First-principles data

| Compound | Space group | Functional | Result | experiment |
|---|---|---|---|---|
| Mg<sub>3</sub>H<sub>4</sub>O | Cmcm, No. 63 | Boltzmann equation in r²SCAN+rVV10 | fraction of the phonon thermal conductivity carried by interband tunneling at 300 K (r2SCAN BTE) 2.00 %; κ<sub>L</sub>,max/κ<sub>L</sub>,min (r2SCAN+vdW, 300 K) 2.1; lowest directional κ<sub>L</sub> at 300 K (r2SCAN, phonon BTE) 10.28 W/m·K; mean fractional phonon linewidth ⟨Γ/ω⟩ at T = 300 K from vdW-corrected r²SCAN 1.5 %; BTE-calculated mean phonon thermal conductivity κ<sub>ph</sub> at 300 K using the r²SCAN functional 15.85 W/m·K | - |
| GeSi<sub>5</sub> | Pmma, No. 51 | Boltzmann equation in r²SCAN+rVV10 | fraction of the phonon thermal conductivity carried by interband tunneling at 300 K (r2SCAN BTE) 0.00 %; lattice thermal conductivity anisotropy ratio κ<sub>max</sub>/κ<sub>min</sub> at 300 K (BTE, r2SCAN) 2.14; lowest directional κ<sub>L</sub> at 300 K (r2SCAN, phonon BTE) 32.75 W/m·K; average relative linewidth ⟨Γ/ω⟩ at 300 K from the r2SCAN phonon Boltzmann equation 0.30 %; average κ<sub>lat</sub> (r2SCAN+vdW, 300 K) 55.6 W/m·K | - |
| magnesium tin nitride (MgSnN<sub>2</sub>) | Pmc2<sub>1</sub>, No. 26 | Boltzmann equation in r²SCAN+rVV10 | fraction of the phonon thermal conductivity carried by interband tunneling at 300 K (r2SCAN BTE) 0.10 %; lattice thermal conductivity anisotropy ratio κ<sub>max</sub>/κ<sub>min</sub> at 300 K (BTE, r2SCAN) 1.77; lowest directional κ<sub>L</sub> at 300 K (r2SCAN, phonon BTE) 49.43 W/m·K; average relative linewidth ⟨Γ/ω⟩ at 300 K from the r2SCAN phonon Boltzmann equation 0.33 %; average κ<sub>lat</sub> (r2SCAN+vdW, 300 K) 64.2 W/m·K | - |
| Pd<sub>6</sub>Ti<sub>3</sub>CaSr<sub>2</sub>Sb<sub>6</sub> | P3m1, No. 156 | Boltzmann equation in r²SCAN | fraction of the phonon thermal conductivity carried by interband tunneling at 300 K (r2SCAN BTE) 3.00 %; average relative linewidth ⟨Γ/ω⟩ at 300 K from the r2SCAN phonon Boltzmann equation 1.20 % | - |
| Pd3Pt5Se8 | Pmmm | Boltzmann equation in r²SCAN | fraction of the phonon thermal conductivity carried by interband tunneling at 300 K (r2SCAN BTE) 1.24 % | - |
| Se8S | C2 | Boltzmann equation in r²SCAN+rVV10 | fraction of the phonon thermal conductivity carried by interband tunneling at 300 K (r2SCAN BTE) 10.89 %; lattice thermal conductivity anisotropy ratio κ<sub>max</sub>/κ<sub>min</sub> at 300 K (BTE, r2SCAN) 4.47; lowest directional κ<sub>L</sub> at 300 K (r2SCAN, phonon BTE) 0.71 W/m·K; average relative linewidth ⟨Γ/ω⟩ at 300 K from the r2SCAN phonon Boltzmann equation 3.21 %; BTE-calculated mean phonon thermal conductivity κ<sub>ph</sub> at 300 K using the r²SCAN functional 1.57 W/m·K | - |
| cubic indium arsenide | F-43m, No. 216 | Boltzmann equation in r²SCAN+rVV10 | fraction of the phonon thermal conductivity carried by interband tunneling at 300 K (r2SCAN BTE) 0.85 %; lattice thermal conductivity anisotropy ratio κ<sub>max</sub>/κ<sub>min</sub> at 300 K (BTE, r2SCAN) 1.00; lowest directional κ<sub>L</sub> at 300 K (r2SCAN, phonon BTE) 26.81 W/m·K; average relative linewidth ⟨Γ/ω⟩ at 300 K from the r2SCAN phonon Boltzmann equation 0.96 %; average κ<sub>lat</sub> (r2SCAN+vdW, 300 K) 26.8 W/m·K | thermal conductivity 26 W/(m K) (zincblende, 298 K) |
| BiNaTeSe | R-3m, No. 166 | Boltzmann equation in r²SCAN+rVV10 | fraction of the phonon thermal conductivity carried by interband tunneling at 300 K (r2SCAN BTE) 19.22 %; lattice thermal conductivity anisotropy ratio κ<sub>max</sub>/κ<sub>min</sub> at 300 K (BTE, r2SCAN) 1.86; lowest directional κ<sub>L</sub> at 300 K (r2SCAN, phonon BTE) 0.74 W/m·K; average relative linewidth ⟨Γ/ω⟩ at 300 K from the r2SCAN phonon Boltzmann equation 5.25 %; BTE-calculated mean phonon thermal conductivity κ<sub>ph</sub> at 300 K using the r²SCAN functional 1.17 W/m·K | - |
| Li<sub>2</sub>Na<sub>2</sub>B<sub>2</sub>O<sub>5</sub> | Cmcm, No. 63 | Boltzmann equation in r²SCAN | fraction of the phonon thermal conductivity carried by interband tunneling at 300 K (r2SCAN BTE) 22.00 %; lattice thermal conductivity anisotropy ratio κ<sub>max</sub>/κ<sub>min</sub> at 300 K (BTE, r2SCAN) 1.92; lowest directional κ<sub>L</sub> at 300 K (r2SCAN, phonon BTE) 2.18 W/m·K; average relative linewidth ⟨Γ/ω⟩ at 300 K from the r2SCAN phonon Boltzmann equation 5.20 %; average κ<sub>L</sub> (r2SCAN, 300 K) 2.85 W/m·K | - |
| pyrochlore La2Hf2O7 | Fd-3m | Boltzmann equation in r²SCAN | fraction of the phonon thermal conductivity carried by interband tunneling at 300 K (r2SCAN BTE) 21.06 %; lattice thermal conductivity anisotropy ratio κ<sub>max</sub>/κ<sub>min</sub> at 300 K (BTE, r2SCAN) 1.00; lattice thermal conductivity along the least conductive direction at 300 K (r2SCAN) 2.80 W/m·K; average relative linewidth ⟨Γ/ω⟩ at 300 K from the r2SCAN phonon Boltzmann equation 4.14 %; BTE-calculated mean phonon thermal conductivity κ<sub>ph</sub> at 300 K using the r²SCAN functional 2.75 W/m·K | - |
| RbB<sub>2</sub>AsO<sub>6</sub> | R-3, No. 148 | Boltzmann equation in r²SCAN | fraction of the phonon thermal conductivity carried by interband tunneling at 300 K (r2SCAN BTE) 1.85 %; lattice thermal conductivity anisotropy ratio κ<sub>max</sub>/κ<sub>min</sub> at 300 K (BTE, r2SCAN) 4.97; lowest directional κ<sub>L</sub> at 300 K (r2SCAN, phonon BTE) 2.40 W/m·K; average relative linewidth ⟨Γ/ω⟩ at 300 K from the r2SCAN phonon Boltzmann equation 0.97 %; average κ<sub>L</sub> (r2SCAN, 300 K) 8.77 W/m·K | - |
| TiRu<sub>2</sub>Ge | P4/mmm, No. 123 | Boltzmann equation in r²SCAN+rVV10 | fraction of the phonon thermal conductivity carried by interband tunneling at 300 K (r2SCAN BTE) 0.85 %; average relative linewidth ⟨Γ/ω⟩ at 300 K from the r2SCAN phonon Boltzmann equation 0.59 % | - |